| Compound | Symmetry | Functional | Remark | Computed band gap [eV] | observed |
|---|---|---|---|---|---|
| PdLaKO3 | C2/m, #12 | an optimally tuned hybrid with spin-orbit coupling | - | 2.4 | - |
| bismuth oxyselenide | I4/mmm, #139 | HSE | - | 1.1 | - |
| Sc4ZnN3 | P63/mmc, #194 | r²SCAN | - | 0.0 | - |
| ZnGeTeO6 | P312, #149 | DD-r²SCANH with spin-orbit coupling | - | 5.2 | - |
| Ge4(CO3)Cl6·H2O | P21/m, #11 | HSE | - | 4.3 | - |
| In7LuSe20 | Cm, #8 | HSE | - | 1.5 | - |
| diholmium trisulfide | Pnma, #62 | HSE | 4f levels left out | 1.4 | Ho2S3 (monoclinic, P21/m): band gap = 2.58 eV |
| CaZnGa3 | I4mm | r²SCAN | - | 0.0 | - |